Computed values

Compound & Method & Result \\
\hline
cubic SrF2 (111) on rhombohedral Sb2Te2Se (0001) & r²SCAN+rVV10 with HSE06 band edges & VBO (SrF2 − Sb2Te2Se) -4.40 eV; CBO (SrF2 − Sb2Te2Se) 4.47 eV \\
trigonal ZrSe2 (0001) on hexagonal perovskite Ba5Nb4O15 (0001) & r²SCAN+rVV10 with HSE06 band edges & VBO (ZrSe2 − Ba5Nb4O15) 0.413 eV; CBO (ZrSe2 − Ba5Nb4O15) -2.84 eV \\
B1 KF (100) on t-HfO2 (001), lattice match 3 & r²SCAN+rVV10 with HSE06 band edges & VBO (KF − HfO2) 0.00128 eV; CBO (KF − HfO2) 2.10 eV \\
orthorhombic AlGaN2 (100) [wurtzite (11-20)] on tetragonal ZnGa2S4 (100), lattice match 2 & r²SCAN+rVV10 with HSE06 band edges & VBO (AlGaN2 − ZnGa2S4) -0.0845 eV; CBO (AlGaN2 − ZnGa2S4) 0.732 eV \\